Computed values

Q: What does r2SCAN on r2SCAN+rVV10 geometries give for a surface Mo atom (bonded to 10 Mo, and to N of the adsorbate; 0.1 Å above the adsorbate-free surface's top heavy atom) beside intact adsorbed SiH3(NEt2) on bare Mo(110) (coverage 0.89 per nm²) (remark: at best metastable, as a reacted form is lower)?
A: The Bader effective charge of molybdenum in the ground state is 0.27 e and the Bader charge on core-ionised Mo, counting the hole's positive charge is -0.19 e.